DFT-PBEsol predicts that Ag5 Hf1 (P4/mmm, #123) has a stiffness matrix element C33 of 148.0 GPa, a stiffness matrix element C44 of 60.23 GPa, a ħω_p (directional average) of 5.746 eV, a ħω_p,ab of 6.056 eV, an intraband plasma energy for polarisation parallel to the c axis of 5.069 eV and a product of resistivity and electron mean free path, averaged over directions of 10.32 10⁻¹⁶ Ω m². r2SCAN+rVV10 predicts that Ni1 Si1 V1 (C2/m, #12) has a formation enthalpy of -0.5 eV per atom.